First-principles data

crystal & symmetry & system & functional & remark & result \\
\hline
CsCl-type RuGa & - & - & rev-vdW-DF2 & without LO-TO splitting & maximum zone-center phonon frequency (no LO-TO splitting) 207 cm⁻¹ \\
tetragonal ordered Ta$_{0.75}$Nb$_{0.25}$Ir & No. 139 & - & SevenNet-l3i5 (machine-learned potential) & - & wavenumber of the lowest-lying optical phonon at the Brillouin zone centre (negative if imaginary) 56.48 cm⁻¹ \\
orthorhombic ordered Mg$_{0.5}$Zn$_{0.5}$O & No. 31 & - & GGA-PBEsol & - & heat of formation -2.04 eV atom⁻¹ \\
trigonal Mg$_{2}$Zn$_{4}$S$_{3}$Se$_{3}$ & No. 156 & - & HSE & - & theoretical minimum direct band gap 2.828 eV \\
rhombohedral ordered In$_{0.2}$Ga$_{0.8}$P$_{0.4}$Sb$_{0.6}$ & No. 160 & - & PET-OMat-S (machine-learned potential) & - & shear modulus (VRH average) 29.83 GPa; Hill Young's modulus E$_{H}$ 74.80 GPa; C$_{11}$ 95.27 GPa; C$_{12}$ 31.77 GPa; C$_{13}$ 23.76 GPa; C$_{33}$ 106.6 GPa \\
trigonal HfTa$_{2}$C$_{3}$ & No. 164 & - & r²SCAN & - & heat of formation -0.91 eV atom⁻¹ \\
KTiSSe & Pmm2 & - & GGA-PBE & - & density of electronic states g(E) within roughly 0.2 eV on either side of the Fermi level 0.611 states/eV per atom; mean Fermi velocity ⟨v$_{F}$⟩ 1.105 10⁵ m/s; spin polarization near E$_{F}$ 99.61 %; largest single-site spin moment (m$_{max}$) 0.990 μB \\
trigonal SbBP$_{2}$ & No. 164 & constrained to the AlBP$_{2}$ lattice & PBE+D3(BJ) & - & theoretical bandgap energy 0.00 eV \\
monoclinic TaNiGe$_{2}$Si$_{2}$ & No. 5 & external pressure of 5 GPa & GGA-PBEsol & - & density of electronic states g(E) within roughly 0.2 eV on either side of the Fermi level 0.623 states/eV per atom \\
tetragonal BVO$_{4}$ & No. 82 & external pressure of 6 GPa & MS2 & - & electron band mass 2.81 m₀ \\
AgV2Sb3 & P-4m2 & on the lattice of AgHf2Sb3 & r²SCAN & - & largest single-site spin moment (m$_{max}$) 2.346 μB \\
hexagonal TiRuPb & No. 189 & external pressure of 2 GPa & GGA-PBEsol & - & a-axis length 6.882 Å; unit-cell edge length c 3.927 Å; density 11.01 g/cm³; mean NN distance 2.688 Å \\